compound; case; theory; result
clean Si(001)-(2×1) surface with Ge as the topmost atomic layer; neutral Sn atom on Si's site, A = 2.36 nm² per surface cell; r2SCAN+rVV10; mean length of the Sn atom's bonds to the host (in the ninth atomic layer) 2.53 Å
clean Si(001)-2×1, with its top layer of Sb; reaction Sn (adatom) + Sb (top layer) → Sn (top layer) + Sb (adatom) (incorporation of an adatom), in-plane supercell area of 2.36 nm²; r2SCAN+rVV10; mean length of the Sn atom's bonds to the host (as an adatom) 3.17 Å
2×1 reconstruction of the clean Si(001) surface; neutral Sn atom on Si's site, A = 2.36 nm² per surface cell; r2SCAN+rVV10; "mean length of the Sn atom's bonds to the host (in the top atomic layer) 2.68 Å; mean length of the Sn atom's bonds to the host (in the second atomic layer) 2.59 Å; mean length of the Sn atom's bonds to the host (in the third atomic layer (between the dimer rows)) 2.56 Å; mean length of the Sn atom's bonds to the host (in the third atomic layer (under a dimer row)) 2.75 Å; mean length of the Sn atom's bonds to the host (in the fourth atomic layer (between the dimer rows)) 2.56 Å; mean length of the Sn atom's bonds to the host (in the fourth atomic layer (under a dimer row)) 2.53 Å"
Ge(001)-(2×1)-Cl surface; neutral Sn atom on Ge's site, A = 1.28 nm² per surface cell; r2SCAN+rVV10; "mean length of the Sn atom's bonds to the host (in the sixth atomic layer) 2.58 Å; mean length of the Sn atom's bonds to the host (in the ninth atomic layer) 2.58 Å"